We ran HSE06 on Cu₂O₂S₂Sr₂Zn (I4/mmm) and found that its formation energy is -1.58 eV per atom. When the (211) AgErSn₂ surface (P4/mmm) is calculated with r2SCAN+rVV10, the work function is 3.95 eV. When Ir₆O₃₆Sc₁₇Ti (P1) is calculated with HSE06, the calculated band gap is 2.46 eV. We ran r2SCAN on IrMg₃O₆ (R3̄) and found that its bulk modulus is 144 GPa.